First-principles data

Task: estimate the DFT-PBE result for AlSc₂N₃ (C2/m, No. 12) (C2/m order with 44% unlike pairs).
Answer: ΔH_f -1.60 eV/atom